First-principles data

compound	space group	case	theory	remark	result
Y2Ru2Ga3	C2/m	-	SevenNet-l3i5 (machine-learned potential)	-	Voigt–Reuss–Hill shear modulus 26.33 GPa; Young's modulus (Voigt–Reuss–Hill average) 72.59 GPa; ν_VRH 0.379; isotropic aggregate V_P 4.284 km/s; transverse elastic wave velocity in the polycrystal 1.893 km/s; Debye temperature from elastic constants 238.3 K
TiV4Cr	F-43m	-	PET-OMat-S (machine-learned potential)	-	Voigt–Reuss–Hill shear modulus 37.99 GPa; Young's modulus (Voigt–Reuss–Hill average) 105.6 GPa; single-crystal elastic constant C11 203.7 GPa; single-crystal elastic constant C12 136.3 GPa; single-crystal elastic constant C44 41.16 GPa; ν_VRH 0.389
PbTaNbO6	P-1	P-1 order with 67% unlike pairs	SevenNet-l3i5 (machine-learned potential)	-	Voigt–Reuss–Hill shear modulus 40.97 GPa; Young's modulus (Voigt–Reuss–Hill average) 106.6 GPa; ω_max(Γ) of the simulation cell 816.1 cm^-1; ΔE vs. Cm order 1.014 meV per atom; ν_VRH 0.301; isotropic aggregate V_P 4.562 km/s
Lu2CN2O2	P-3m1	-	MACE-MPA-0 (machine-learned potential)	-	Voigt–Reuss–Hill shear modulus 50.23 GPa; Young's modulus (Voigt–Reuss–Hill average) 135.6 GPa; single-crystal elastic constant C11 206.6 GPa; single-crystal elastic constant C12 118.1 GPa; single-crystal elastic constant C13 95.06 GPa; single-crystal elastic constant C33 348.2 GPa
MgCrMn2B4	Pmmm	-	SevenNet-0 (machine-learned potential)	-	Voigt–Reuss–Hill shear modulus 94.18 GPa; Young's modulus (Voigt–Reuss–Hill average) 249.0 GPa; ν_VRH 0.322; isotropic aggregate V_P 8.155 km/s; transverse elastic wave velocity in the polycrystal 4.179 km/s; Debye temperature from elastic constants 674.3 K
Pb5CdSe3Te3	P3m1	-	MACE-MPA-0 (machine-learned potential)	-	Voigt–Reuss–Hill shear modulus 14.68 GPa; Young's modulus (Voigt–Reuss–Hill average) 39.39 GPa; single-crystal elastic constant C11 57.91 GPa; single-crystal elastic constant C12 35.48 GPa; single-crystal elastic constant C13 31.81 GPa; single-crystal elastic constant C33 59.47 GPa
Na2Cd2AsP	P-4m2	-	PET-OMAD-S (machine-learned potential)	-	Voigt–Reuss–Hill shear modulus 25.77 GPa; Young's modulus (Voigt–Reuss–Hill average) 64.82 GPa; single-crystal elastic constant C11 78.83 GPa; single-crystal elastic constant C12 29.84 GPa; single-crystal elastic constant C13 25.24 GPa; single-crystal elastic constant C33 83.18 GPa
Ru5CoNi	R3m	-	PET-OMat-S (machine-learned potential)	-	Voigt–Reuss–Hill shear modulus 139.1 GPa; Young's modulus (Voigt–Reuss–Hill average) 352.5 GPa; single-crystal elastic constant C11 485.1 GPa; single-crystal elastic constant C12 168.1 GPa; single-crystal elastic constant C13 119.2 GPa; single-crystal elastic constant C33 484.9 GPa
Ba2IrO4	I4/mmm	on the lattice of Sr2IrO4	SevenNet-l3i5 (machine-learned potential)	-	Voigt–Reuss–Hill shear modulus 52.53 GPa; Young's modulus (Voigt–Reuss–Hill average) 144.1 GPa; single-crystal elastic constant C11 304.9 GPa; single-crystal elastic constant C12 109.8 GPa; single-crystal elastic constant C13 124.9 GPa; single-crystal elastic constant C33 362.2 GPa
MgAl2TiO6	P-3m1	-	SevenNet-0 (machine-learned potential)	-	Voigt–Reuss–Hill shear modulus 34.58 GPa; Young's modulus (Voigt–Reuss–Hill average) 86.07 GPa; single-crystal elastic constant C11 258.4 GPa; single-crystal elastic constant C12 98.63 GPa; single-crystal elastic constant C13 10.24 GPa; single-crystal elastic constant C33 26.88 GPa
TaMnPd2	I4/mmm	-	PET-OMat-S (machine-learned potential)	not the ground state	Voigt–Reuss–Hill shear modulus 82.26 GPa; Young's modulus (Voigt–Reuss–Hill average) 204.9 GPa; single-crystal elastic constant C11 167.6 GPa; single-crystal elastic constant C12 91.84 GPa; single-crystal elastic constant C13 112.5 GPa; single-crystal elastic constant C33 293.9 GPa
WGa12	Im-3	-	SevenNet-l3i5 (machine-learned potential)	-	Voigt–Reuss–Hill shear modulus 10.29 GPa; Young's modulus (Voigt–Reuss–Hill average) 29.05 GPa; single-crystal elastic constant C11 65.96 GPa; single-crystal elastic constant C12 49.98 GPa; single-crystal elastic constant C44 12.18 GPa; ν_VRH 0.412
Cd2SnS3	P-3m1	-	BEEF-vdW	-	Voigt–Reuss–Hill shear modulus 27.15 GPa; Young's modulus (Voigt–Reuss–Hill average) 71.00 GPa; single-crystal elastic constant C11 97.77 GPa; single-crystal elastic constant C12 44.33 GPa; single-crystal elastic constant C13 43.84 GPa
Mg2ScPd9	R-3m	-	MACE-MPA-0 (machine-learned potential)	-	Voigt–Reuss–Hill shear modulus 27.07 GPa; Young's modulus (Voigt–Reuss–Hill average) 75.60 GPa; single-crystal elastic constant C11 183.1 GPa; single-crystal elastic constant C12 103.4 GPa; single-crystal elastic constant C13 78.61 GPa; single-crystal elastic constant C33 205.8 GPa
ZrPd2Sb	P63/mmc	on the lattice of ZrNi2Sb	PET-OMat-S (machine-learned potential)	-	Voigt–Reuss–Hill shear modulus 64.28 GPa; Young's modulus (Voigt–Reuss–Hill average) 179.9 GPa; single-crystal elastic constant C11 405.9 GPa; single-crystal elastic constant C12 331.9 GPa; single-crystal elastic constant C13 217.8 GPa; single-crystal elastic constant C33 372.2 GPa
Hg3S2Te	P63mc	-	DFT-PBEsol	-	Voigt–Reuss–Hill shear modulus 12.91 GPa; Young's modulus (Voigt–Reuss–Hill average) 35.69 GPa; single-crystal elastic constant C11 68.13 GPa; single-crystal elastic constant C12 44.27 GPa; single-crystal elastic constant C13 37.10 GPa; single-crystal elastic constant C33 83.75 GPa
Sr2Cu2Cr2TeS5	Pm	on the lattice of Ba2Cu2Cr2TeS5	PET-OMat-S (machine-learned potential)	-	Voigt–Reuss–Hill shear modulus 21.31 GPa; Young's modulus (Voigt–Reuss–Hill average) 53.95 GPa; ν_VRH 0.266; isotropic aggregate V_P 3.936 km/s; transverse elastic wave velocity in the polycrystal 2.223 km/s; Debye temperature from elastic constants 261.6 K
AlGaTe3	Pmm2	-	PET-OMAD-S (machine-learned potential)	-	Voigt–Reuss–Hill shear modulus 19.14 GPa; Young's modulus (Voigt–Reuss–Hill average) 46.43 GPa; ν_VRH 0.213; isotropic aggregate V_P 3.182 km/s; transverse elastic wave velocity in the polycrystal 1.921 km/s; Debye temperature from elastic constants 201.9 K
BaAl4O7	C2/c	-	rigid-ion Morse (force field)	-	Voigt–Reuss–Hill shear modulus 37.79 GPa; Young's modulus (Voigt–Reuss–Hill average) 99.55 GPa; ν_VRH 0.317; isotropic aggregate V_P 6.132 km/s; transverse elastic wave velocity in the polycrystal 3.173 km/s; Debye temperature from elastic constants 447.8 K
Na2CuSnCl6	R3	-	PET-OMat-S (machine-learned potential)	-	Voigt–Reuss–Hill shear modulus 6.68 GPa; Young's modulus (Voigt–Reuss–Hill average) 18.66 GPa; single-crystal elastic constant C11 41.95 GPa; single-crystal elastic constant C12 24.52 GPa; single-crystal elastic constant C13 23.13 GPa; single-crystal elastic constant C33 43.57 GPa
RbRhS2	R-3m	-	WC	-	Voigt–Reuss–Hill shear modulus 38.60 GPa; Young's modulus (Voigt–Reuss–Hill average) 98.44 GPa; single-crystal elastic constant C11 155.1 GPa; single-crystal elastic constant C12 48.83 GPa; single-crystal elastic constant C13 44.42 GPa
Ni2CuSn	P4/mmm	-	PET-OMat-S (machine-learned potential)	-	Voigt–Reuss–Hill shear modulus 56.90 GPa; Young's modulus (Voigt–Reuss–Hill average) 151.2 GPa; single-crystal elastic constant C11 209.4 GPa; single-crystal elastic constant C12 104.6 GPa; single-crystal elastic constant C13 125.3 GPa; single-crystal elastic constant C33 192.0 GPa
rock-salt indium(II) telluride	-	at 1.5 GPa	PET-MAD-S 1.6 (machine-learned potential)	-	Voigt–Reuss–Hill shear modulus 17.50 GPa; Young's modulus (Voigt–Reuss–Hill average) 46.36 GPa; single-crystal elastic constant C11 85.71 GPa; single-crystal elastic constant C12 23.21 GPa; single-crystal elastic constant C44 11.62 GPa; ν_VRH 0.325
PuIn3	Pm-3m	-	DFT (r2SCAN)	not the ground state; doubtful	Voigt–Reuss–Hill shear modulus 35.40 GPa; Young's modulus (Voigt–Reuss–Hill average) 87.11 GPa; single-crystal elastic constant C11 98.39 GPa; single-crystal elastic constant C12 31.54 GPa; single-crystal elastic constant C44 36.78 GPa; ν_VRH 0.230